Computed values

formula & space group & case & theory & remark & result \\
\hline
ordered GaTe0.375Se0.625 & No. 156 & - & LDA & doubtful: it includes the strain energy of another functional's geometry & formation energy -0.42 eV/atom \\
Cs2RbAsF6 & No. 225 & substitutional silicon on the arsenic site (SiAs), substituted fraction x = 1/4 & r²SCAN & - & lattice constant a 9.430 Å; mean distance from the doped site to its 6 nearest neighbours 1.710 Å; change in volume per atom -0.051 % \\
V5Al2C3 & No. 166 & - & r2SCAN+D3(BJ)-ATM & - & density of states within about 0.4 eV of the Fermi level 0.480 states/eV per atom \\
WPt3Ni & No. 15 & - & HSE06 & - & theoretical band gap 0.00 eV \\
delafossite silver indium oxide & No. 166 & substitutional chromium on the silver site (CrAg), 25% Cr doping & r2SCAN+SOC & doubtful: differences from other cells or methods may come from unequal k-meshes, smearings or other settings & largest spin moment on one atom 4.067 μB \\
tetragonal strontium titanium oxide & No. 140 & substitutional vanadium on the strontium site, substituted fraction x = 1/8 & vdW-DF & doubtful: it includes the strain energy of another functional's geometry & substitution energy 5.56 eV \\
IrO2 & Pa-3 & C substituting for O, 1 in 16 & r²SCAN & - & substitution energy 3.10 eV \\
ordered CdSe0.5Te0.5 & No. 156 & substitutional zinc on the cadmium site (ZnCd) (next to 1 Se and 3 Te), substituted fraction x = 1/16 & r²SCAN & - & substitution energy -0.08 eV \\
uranium nitride chloride & No. 129 & (100)-oriented surface, 3.8 Å thick layer & PBEsol & - & mean distance to the nearest neighbour 2.414 Å; distance between the film's outermost nuclei 2.941 Å; shortest distance between two atoms 2.172 Å \\
Mg3Ag2Ga4Al2 & No. 164 & (10-10)-oriented surface, 7.6 Å thick layer & PBEsol & - & density of states within about 0.2 eV of the Fermi level 0.373 states/eV per atom \\
Fe2CoNiPt2 & No. 38 & - & MACE-MPA-0 (machine-learned potential) & - & energy of mixing from FeCoPt and FeNiPt in the P63/mmc structure -1.287 meV/atom \\
Ta2RuNiSi2 & No. 160 & neutral native silicon interstitial (Si_i), 24-atom simulation cell & r²SCAN & - & largest shift of a host atom 2.202 Å \\
SrAgZnSi2 & I-4m2 & Al substituting for Zn, 1 in 5 & r²SCAN & - & substitution energy 0.00 eV \\
Ir3PtAl4 & No. 123 & (110)-oriented surface, 4.1 Å thick layer & HISS & - & theoretical band gap 0.00 eV \\
Ru4Al3B2 & P4/mmm & neutral B vacancy, 36-atom cell, from the pure elements & BEEF-vdW & doubtful: it includes the strain energy of another functional's geometry & formation energy 1.38 eV \\
L12 TaCo3 & No. 221 & substitutional hafnium on the tantalum site (HfTa), substituted fraction x = 1/8 & r²SCAN & - & substitution energy 0.13 eV \\